First-principles data

According to PBE, AsIn4N3 (P-43m, #215) (uniaxially strained by +2.25% along [111]) has a lattice constant a of 5.345 Å, a density of 6.268 g/cm³, a mean distance to the nearest neighbour of 2.280 Å, a shortest distance from N to its first shell of neighbours of 2.239 Å, a longest distance from N to its first shell of neighbours of 2.265 Å and a mean transverse strain of -0.584 %.
According to PET-OMAD-S (machine-learned potential), ReSe4Ta (P2/m, #10) (remark: doubtful: it includes the strain energy of another functional's geometry) has an energy of formation of -0.5 eV/atom.
According to PBEsol+D3(BJ), AlGaIn2O6 (R3, #146) (-2.25% strain along [1-100], no Poisson relaxation) has a computed band gap of 2.2 eV.
According to PBEsol, BiNaS2 (R-3m, #166) ((0001)-plane biaxial strain: +1.6%) has a static permittivity of 47.
According to HSE06, Al2AsSb (P3m1, #156) has a computed smallest direct gap of 1.014 eV.
At the PBEsol+D3(BJ) level, AsGaInSb (Pmm2, #25) (+1.5% biaxial (010) strain at constant perpendicular cell length) shows an energy relative to the unstrained cell of 4.611 meV/atom and a mean in-plane stress, positive in tension of 1.954 GPa.
According to PBE, spinel N4Sn3 (remark: doubtful: it includes the strain energy of another functional's geometry) has an energy relative to the P31c structure of -122.1 meV/atom.
At the HSE06@PBE level, BaO6PbZr2 (P4/mmm, #123) ((001)-plane biaxial strain: -1%) shows a computed band gap of 4.7 eV.
According to PET-OMat-S (machine-learned potential), CoCuSn2Ti2 (P3m1, #156) has an elastic constant C44 of 59.27 GPa, a Poisson's ratio (Hill average) of 0.319, a longitudinal speed of sound in a polycrystal of 4.689 km/s, a transverse speed of sound in a polycrystal of 2.417 km/s and an elastic Debye temperature of 312.6 K.
At the PBE level, Pt3NiGeSi3 (Pm) shows an energy of formation of -0.6 eV/atom.
According to PBE, LaPt2Si2 (P4/nmm, #129) (under +2.4% shear between [001] and [110]) has a mean distance to the nearest neighbour of 2.626 Å, a shortest distance from Pt to its first shell of neighbours of 2.464 Å and a longest distance from Pt to its first shell of neighbours of 2.527 Å.
As measured, Zr (P6/mmm) has a band gap of 0 eV (ω, a metal, no gap). According to revTPSS, ω-Zr has a computed band gap of 0.0 eV.